N diffusion along the coincidence interface of Ru(0001) with Ti(0001), matched at 16:13 surface cells, rotated by 13.9°, Ti strained by 2.2% and 2.2% / DFT-PBEsol (remark: the same calculation in r2SCAN missed its lab check; an idealized interface; the defect probably lies lower away from the interface) / migration barrier of the interstitial N (along [2-1-10]): 0.39 eV / migration barrier of the interstitial N (along [01-10]): 0.39 eV